CoSi2, (111) thin film, ~9 Å thick | DFT (PBEsol) | work function φ 5.24 eV
Cu, (111) thin film, ~8 Å thick | DFT (LDA) | near-Fermi-level density of states (DOS, window half-width ≈ 0.2 eV) 0.343 states/eV per atom
SnGe3S2Se2 (space group Pm) | optB88-vdW | calculated E_gap 1.02 eV
Li2GaAlO4 (space group C2/m), (010) surface, 5.7 Å film | DFT (PBEsol) | electron affinity χ 3.10 eV
Sb2OS2, free-standing 2D crystal | DFT (r2SCAN) | electron affinity χ 3.34 eV
V2Mo8Ge3Si3 (space group C2) | r2SCAN+rVV10 (remark: doubtful: it includes the strain energy of another functional's geometry) | ΔHf -0.34 eV atom⁻¹
CoNiGeSi (space group P2_1), (100)-oriented surface, t_film = 9.2 Å | DFT (PBEsol) | calculated E_gap 0.00 eV
W3MoTe8 (space group Pmm2), Br substituting for Te (site 3 of 4), 1 in 16 | r2SCAN+D3(BJ) | a-axis lattice constant 3.527 angstrom | lattice parameter b 14.20 angstrom | unit-cell parameter c 6.076 angstrom | ⟨d⟩ from the doped site to its 3 NNs 2.617 angstrom | relative change in mean atomic volume -0.532 %
ordered Ga0.5Al0.5N (space group Cm), Si_Ga (site 1 of 3), 1 out of 9 | DFT (r2SCAN) | substitution energy E_sub 1.03 eV
HgCdSTe (space group R3m), (11-20)-oriented surface, t_film = 4.4 Å | DFT (PBEsol) | electron affinity χ 3.55 eV
Cu3NiAl4 (space group Im-3m) | DFT (LDA) | V/N 12.1 Å3/atom
α-cristobalite SiO2, (001)-oriented surface, t_film = 8.8 Å | HSE06@PBE | electron affinity χ 4.02 eV; vs measured: SiO2 (amorphous): electron affinity = 0.9 eV (300 K, approximate)
cubic BaCl2 (space group Fm-3m), (111)-oriented surface, t_film = 4.3 Å | PBE0@PBE | electron affinity χ 1.35 eV
Mg3CdH5F3 (space group Amm2) | GLLB-SC | conduction-band effective mass 0.59 m₀
ScGaAl2N4 (space group Pm), neutral v_N (next to 1 Al, 1 Ga and 2 Sc), biaxially strained by +3% in (010) (hexagonal {11-20}), supercell of 32 atoms, referenced to the elemental phases | MACE-MPA-0+D3(BJ) (machine-learned potential) | ΔEf 3.85 eV
tetrataenite (FeNi), (110)-oriented surface, t_film = 7.0 Å | DFT (PBEsol) | specific surface energy 2.81 J/m²